formula  space group  method  remark  electronic density of states near the Fermi level (within about 0.4 eV) [states/eV per atom]
Bi2GaSbSnZn  Imm2  GGA-PBEsol  doubtful  0.163